DFT results

r²SCAN+rVV10 predicts that an unsupported 6-cation-layer (001) slab cleaved from ferroelectric o-HfO2 (Pca21) (polarization axis c, -1.5% applied biaxial strain, 1 OH⁻ bound to the positively poled surface and as many H⁺ to the negatively poled one per 25 Å² cell) (remark: not checked against measurements) has a normal stress along the film's 4.94 Å in-plane cell edge for bulk material under identical strain (compression negative) of -7.86 GPa, an in-plane stress perpendicular to the 4.94 Å cell edge in the bulk crystal at the same strain (tensile positive) of -8.32 GPa, an absolute off-diagonal in-plane stress σxy of the equally strained bulk crystal (x ∥ 4.94 Å lattice vector) of 0.03 GPa, a diagonal component of the surface stress tensor along the 4.94 Å cell edge (tension positive) of 2.86 N/m, a surface stress perpendicular to the 4.94 Å cell edge (tensile positive) of 0.07 N/m and a magnitude of the surface shear stress along the 4.94 Å cell edge of 1.89 N/m.